Simulation summary

compound & system & functional & remark & result \\
\hline
gas-phase reaction AsEt3 + H2O → AsEt2(OH) + C2H6 & - & PBE0-D3(BJ) & not checked against measurements & reaction enthalpy at 298 K -19.8 kJ/mol; reaction entropy at 298 K and 1 bar 9 J/(mol K) \\
gas-phase reaction Ta(NtBu)(NMe2)3 + HF → Ta(NtBu)F(NMe2)2 + HNMe2 & - & ωB97M-V//PBE0-D3(BJ) & not checked against measurements & reaction enthalpy at 298 K -90.1 kJ/mol; Gibbs energy of reaction at 298 K and 1 bar -102 kJ/mol; Gibbs energy of reaction at 500 K and 1 bar -110 kJ/mol; Gibbs energy of reaction at 700 K and 1 bar -119 kJ/mol \\
gas-phase reaction Si(CH3)3(N(CH3)2) → SiH(CH3)3 + CH3NCH2 & - & optB88-vdW//PBE0-D3(BJ) & not checked against measurements & reaction enthalpy at 298 K 136.1 kJ/mol \\
gas-phase ligand exchange between InCl$_3$ and Si$_2$H$_6$ to form InHCl$_2$ and SiH$_3$SiH$_2$Cl & - & ωB97M-V//ωB97X-D3(BJ) & not checked against measurements & reaction enthalpy at 298 K 0.2 kJ/mol; Gibbs energy of reaction at 100 °C and 1 bar -8.8 kJ/mol; Gibbs energy of reaction at 200 °C and 1 bar -11.4 kJ/mol; Gibbs energy of reaction at 300 °C and 1 bar -14.2 kJ/mol; Gibbs energy of reaction at 400 °C and 1 bar -17.1 kJ/mol \\
gas-phase reaction Hf(CH3CH2NCH3)4 + SiH3OH → Hf(CH3CH2NCH3)3(OSiH3) + CH3CH2NHCH3 & second reactant: a molecular model of a lone silanol, in its smallest model; surface modeled: silica & PW6B95-D3(BJ)//ωB97X-D3(BJ) & not checked against measurements & reaction enthalpy at 298 K -103.3 kJ/mol \\
the gas-phase reaction Ru(C2H5)Cp(CO) + Si(OH)(CH3)(OSiH3)2 → RuH(OSi(CH3)(OSiH3)2)(C2H5)Cp(CO) & second reactant: a molecular model of a silanol beside a methyl; surface modeled: a low-k organosilicate & ωB97M-V//ωB97X-D3(BJ) & not checked against measurements; a species has a lower, rearranged form & reaction enthalpy at 298 K 22.5 kJ/mol; Gibbs energy of reaction at 100 °C and 1 bar 104.9 kJ/mol; Gibbs energy of reaction at 200 °C and 1 bar 127.4 kJ/mol; Gibbs energy of reaction at 300 °C and 1 bar 149.9 kJ/mol; Gibbs energy of reaction at 400 °C and 1 bar 172.3 kJ/mol \\
gas-phase insertion reaction of SiCl₂ with PtCl₂(CO)₂ giving Pt(SiCl₃)Cl(CO)₂ & - & ωB97M-V//ωB97X-D3(BJ) & this method missed its lab check on transition metals' reaction enthalpies & reaction enthalpy at 298 K -263.8 kJ/mol; Gibbs energy of reaction at 100 °C and 1 bar -199.2 kJ/mol; Gibbs energy of reaction at 200 °C and 1 bar -180.8 kJ/mol; Gibbs energy of reaction at 300 °C and 1 bar -162.5 kJ/mol; Gibbs energy of reaction at 400 °C and 1 bar -144.3 kJ/mol \\
gas-phase reaction in which HI adds oxidatively to the acetylacetonato complex Ir(acac)(CO) to produce IrH(acac)I(CO) & acac: acetylacetonate & r2SCAN-D4//ωB97X-D3(BJ) & the same calculation in ωB97M-V missed its lab check on transition metals' reaction enthalpies & reaction enthalpy at 298 K -244.1 kJ/mol \\
the gas-phase protolysis SiCl4 + HN(CH3)2 → SiCl3N(CH3)2 + HCl & - & CCSD(T)//ωB97X-D3(BJ) & - & reaction enthalpy at 298 K 4.9 kJ/mol \\
the gas-phase addition OsO4 + HCHO → OsO2(HCOO)(OH) & - & PW6B95-D3(BJ)//ωB97X-D3(BJ) & not checked against measurements & reaction enthalpy at 298 K -157.7 kJ/mol \\
gas-phase reaction AsH2(NMe2) → AsH + HNMe2 & - & ωB97M-V//PBE0-D3(BJ) & not checked against measurements & reaction enthalpy at 298 K 123.0 kJ/mol; Gibbs energy of reaction at 298 K and 1 bar 79 kJ/mol; Gibbs energy of reaction at 500 K and 1 bar 49 kJ/mol; Gibbs energy of reaction at 700 K and 1 bar 21 kJ/mol \\
metathesis reaction Ga(CH₃)₃ + AlCl₃ → Ga(CH₃)₂Cl + Al(CH₃)Cl₂ in the gas phase & - & PW6B95-D3(BJ)//ωB97X-D3(BJ) & not checked against measurements & reaction enthalpy at 298 K -15.8 kJ/mol \\
gas-phase reaction BiH2(OSiMe3) → BiH + SiMe3(OH) & - & PBE0-D3(BJ) & not checked against measurements; spin-orbit coupling is treated only roughly & reaction enthalpy at 298 K 9.8 kJ/mol; reaction entropy at 298 K and 1 bar 137 J/(mol K) \\
gas-phase reaction WCl$_6$ + HCOOH → W(HCOO)Cl$_5$ + HCl & - & r2SCAN-D4//ωB97X-D3(BJ) & the same calculation in ωB97M-V missed its lab check on transition metals' reaction enthalpies & reaction enthalpy at 298 K 10.2 kJ/mol \\
the gas-phase reaction Al(N(CH3)2)2(acac) → Al(N(CH3)2)(acac) + N(CH3)2 & acac: acetylacetonate & CCSD(T)//PBE0-D3(BJ) & not checked against measurements & reaction enthalpy at 298 K 360.5 kJ/mol \\
gas-phase reaction AlMeCl2 + H2O → AlCl2(OH) + CH4 & - & PBE0-D3(BJ) & not checked against measurements & reaction enthalpy at 298 K -114.9 kJ/mol; reaction entropy at 298 K and 1 bar -13 J/(mol K) \\